Computed values

compound, system, theory, remark, result
"InN:Se (P63mc, [Se] = 2.0×10²¹ cm⁻³, 6.25% of N sites)", "neutral dopants arranged periodically, fixed undoped r2SCAN cell, without spin-orbit interaction", LAK on r2SCAN geometries, not checked against measurements, E_F − E_CBM 1.961 eV
bare GaAs(001)-β2(2×4), "reaction CBr4(g) → CBr3* + Br* (dissociative adsorption) at the two atoms of one dimer (bare As and bare As), one of the top dimers, in-plane cell area 2.55 nm²", rev-vdW-DF2//r2SCAN+rVV10, not checked against measurements, E_rxn (product vs. separated reactants) -1.04 eV
bare monoclinic ZrO2(-111), "C atom (bonded to 2 H and 2 C; one of 2 alike) of intact adsorbed BuSH, coverage 0.75 per nm²", PBEsol ΔSCF on r2SCAN+rVV10 geometries, "its lab check passed, but had no case like this; at best metastable, as a reacted form is lower", binding energy E_b of the carbon 1s level with respect to the vacuum level of the surface without adsorbates (calibrated to one measured line) 289.89 eV
BH₂ adsorbed on the Mo(110) surface precovered with 6.2 × 10^14 I atoms/cm², surface cell area 1.12 nm², rev-vdW-DF2, -, "net Bader charge of the adsorbate -0.60 e; work function change upon adsorption, ΔΦ 0.02 eV; highest adsorbate normal-mode frequency (harmonic approximation) 2530 cm^-1"